First-principles data

hexagonal CrRh$_{3}$ (P6$_{3}$/mmc, #194); DFT (r2SCAN); resistivity–mean free path product along the worst axis 11.1 ×10⁻¹⁶ Ω m²